r2SCAN+rVV10 gives AlGa3In2As6 in P1 a formation energy of -0.43 eV/atom. r2SCAN+rVV10 gives Ru4ThSi6 in I-42m a bulk elastic modulus of 188 GPa. DFT-r2SCAN gives the (111) face of CrB-type scandium monosilicide a surface energy γ of 1.29 J/m2. DFT-r2SCAN predicts that Cu in an interstitial position (Cu_{i}) in Ti5Mg2N8 in C2/m has a ΔV on adding one Cu atom of 2.3 Å^3 and a change in total magnetic moment of the cell on adding one Cu atom of 0.00 μB. r2SCAN+rVV10 predicts that MnCsSe2 in P6222 has an atomic volume of 32.3 A^3/atom. r2SCAN+U gives Ni2SnO4 in Fd-3m (remark: with most of the surface rearranged) an average surface energy of the equilibrium crystal shape of 1.60 J/m2, a Wulff area fraction of the main facet family of 45 %, a Wulff shape flatness of 1, an elongation of the Wulff shape of 1, an ECS sphericity of 0.97 and a formation energy ΔEf for a 5 nm crystallite of -1.345 eV/atom. r2SCAN+rVV10 gives TiHfGe2AsTe in P4/nmm a formation energy of -0.70 eV/atom. vdW-DF-cx predicts that Pd2BiTe3 in Cm has a mass density of 9.01 g/cm³, an energy relative to the most stable decomposition products of 14 meV/atom and a DOS at EF of 0.39 per eV per atom. Experimentally, InS (Pnnm) has a band gap of 1.9 eV (orthorhombic). DFT-HSE06 predicts that InS in Pnnm has a calculated band gap Eg of 2.53 eV. the study of a defect (r2SCAN, against HSE06's band edges) predicts that B on Ge's site in Be2GeSiN4 in Pc has a defect formation energy at mid-gap under the most favorable growth conditions of 1.07 eV. DFT-r2SCAN predicts that Cu11Sb3 in Amm2 has a lowest energy change on exchanging the positions of two dissimilar atoms of 0.59 eV. r2SCAN+rVV10 predicts that the (10-12) surface of La2YO3 in P-3m1 has a surface energy γ of 1.10 J/m2. DFT-r2SCAN predicts that Ni3Sr2 in R-3m has an atomic volume of 25.1 A^3/atom. r2SCAN+rVV10 predicts that the (0001) face of In3Te2 in P-3m1 has a vacuum work function of 3.97 eV. DFT-r2SCAN predicts that Ga4Zn6OsNi13 in P1 has a shear modulus of 69 GPa and an E-modulus of 185 GPa. B3LYP predicts that Rh15IrB16O48 in R-3 has a bandgap calculated with spin–orbit coupling (SOC) of 2.74 eV, a mass density of 6.02 g/cm³ and an energy relative to the most stable decomposition products of 1 meV/atom.